First-principles data

HfPtS4, nanosheet | PBEsol | theoretical minimum direct energy gap 1.085 eV